SnSe2 (Fdd2) by r2SCAN+rVV10 → bulk modulus K 16 GPa
Sr₂PaO₄ (Pbam) by r2SCAN → bulk modulus K 103 GPa